Computed values

The reaction O-H* + Sn(iPr)(NMe2)3 → O-Sn(iPr)(NMe2)2* + HNMe2 (first ligand exchange) on bixbyite-structure In2O3(111) surface hydroxylated with 3.4 bridge-bonded OH per nm² (A = 1.78 nm² per surface cell) was studied in rev-vdW-DF2//r²SCAN+rVV10 (remark: r2SCAN+rVV10 missed its lab check on barriers; the path ends above the lowest product, and the step's own rise may be far lower), where its overall barrier (largest rise from any state to a later one, desorption included) equals 0.71 eV.
Within r²SCAN+rVV10, a Hf atom (in C4H12HfN2; bonded to 2 N, and to N of the surface) of the adsorbed product of the step Hf(NMe2)3* → Hf(NMe2)2* + NMe2* (earlier: Hf(NMe2)4 dissociates at its bond to NMe2) on bare TiN(100) (coverage 0.86 per nm²) (remark: the program warned about the relaxation's electronic state; the product may have lower forms) is found to have a shortest bond length Hf-N of 2.04 Å, a longest bond length Hf-N of 2.14 Å, a bond length Hf-N (to the surface) of 2.05 Å and a height above the adsorbate-free surface's top heavy atom of 2.1 Å.
The complex formed by a vacant O site and Zr incorporated on the Hf sublattice in hafnium(IV) oxide (HfO2) (#29) (charge +1, spin 1/2, on the O site with 3 Hf at a mean 2.10 Å, about C1 symmetry, nucleus: O with 3 Hf at 2.05 to 2.14 Å, 3.2 Å from the atom with the most spin) was studied in PBEsol on HSE06 geometries (remark: the electron may be partly the host's own), where its isotropic ¹⁷O hyperfine coupling a equals -10.7 MHz, its axial ¹⁷O hyperfine coupling b (A∥ = a + 2b) equals -3.47 MHz, its quadrupole coupling eQVzz/h of ¹⁷O equals 1.11 MHz and its net spin on the atom (in its Voronoi cell) equals 0.046 electrons.
The bound vacancy–bromine pair in wolfram (W) (#223) (most stable inequivalent W site, Br coordinated by 10 W, vacancy formation included, μ_Br from Br2 gas) was studied in RPBE on rescaled r²SCAN geometries (remark: not checked against measurements), where its solution energy (without zero-point energy) equals 5.17 eV and its solution energy (with zero-point energy from r2SCAN) equals 5.19 eV.
Within optB88-vdW//rev-vdW-DF2, the elementary step Al(CH3)3Cl* + RuCl(CO)3* → Ru(CH3)Cl(CO)3* + Al(CH3)2Cl* on Al/Ru-terminated RuAl(110) (remark: this method puts whole depositions too far uphill) is found to have a reaction energy (each species adsorbed separately) of -1.01 eV.
Within r²SCAN, the complex formed by an O self-interstitial and Si incorporated on the Ga sublattice in monoclinic gallium sesquioxide (charge +1, at a 4-fold site of Ga and a 3-fold site of O, Cs symmetry, local vibrational mode: the 2nd highest of 5) is found to have a share of the mode's kinetic energy (on the defect's Si) of 0.39, a share of the mode's kinetic energy (on an O 1.64 Å from the defect's Si) of 0.26, a share of the mode's kinetic energy (on an O 1.63 Å from the defect's Si, the higher in share of 2 such) of 0.11, a share of the mode's kinetic energy (on an O 1.63 Å from the defect's Si, the lower in share of 2 such) of 0.09, a share of the mode's kinetic energy (on the defect's O) of 0.06 and a share of the mode's kinetic energy (on an O 1.43 Å from the defect's O) of 0.03.
A surface Rh atom (bonded to 9 Rh, and to W of the adsorbate; 0.2 Å above the adsorbate-free surface's top heavy atom) beside the adsorbed product of the step WF5* → WF4* + F* (earlier: WF6 dissociates at its bond to F) on pristine Rh(111) (coverage = 1.01/nm2) was studied in r²SCAN+rVV10 (remark: the product may have lower forms), where its shortest bond length Rh-Rh equals 2.68 Å, its longest bond length Rh-Rh equals 2.82 Å and its bond length Rh-W (to the adsorbate) equals 2.25 Å.
an O vacancy near the interface of HfO2/SiO2 on Si(001) (model 2) (3.7 Å from the second SiO2/HfO2 interface, numbered 3, into amorphous HfO2, 3 Hf bonded) was studied in r²SCAN (remark: one site in one model; one charge is only metastable; the same calculation in HSE06 missed its lab check), where its transition level above valence band of Si (+1/0) equals 0.86 eV.
I adatom on Ru(0001) already carrying 11.8 F atoms/nm² (in-plane cell area 1.02 nm²) was studied in RPBE//rev-vdW-DF2 (remark: the same calculation in rev-vdW-DF2 missed its lab check on clean surfaces), where its adsorption energy (negative if bound) equals -1.49 eV and its change in adsorption energy from the clean surface (positive if weaker) equals 1.48 eV.
A Ga atom (bonded to 4 O at 1.81 to 1.90 Å) (the higher in coupling of 2 such) in amorphous gallium zinc oxide with an atomic Ga:Zn ratio of 1:1 (defect-free, melt-quenched sample 4) was studied in LAK on r²SCAN geometries (remark: such values missed their lab check; a learned potential made the glass), where its quadrupole coupling C_Q of ⁷¹Ga equals 19.0 MHz.
Within HISS, the complex formed by an O interstitial defect and substitutional Zn in elemental silicon (Si) (overall spin moment 1 μB when the defect charge is -1, 0 μB when it is -2) (remark: the pair isn't bound at some charges; such values missed their lab check) is found to have a relaxation energy (charge -1, from the geometry of charge -2) of 0.37 eV and a relaxation energy (charge -2, from the geometry of charge -1) of 0.35 eV.
The band of the symmetric Si-C stretch of CH3 bonded to Si (one mode per cell) at the reacting site after the step SiMe3(NMe2) → SiMe3* + NMe2* on bare Ag(111) surface (in-plane cell area of 1.2 nm²) was studied in GGA-PBEsol (remark: the product may have lower forms), where its mean length of the stretching bonds equals 1.894 Å.